1. KPtO6I (space group P312, No. 149): MACE-MPA-0 (machine-learned potential) (remark: without LO-TO splitting) ω_max(Γ) 586 cm⁻¹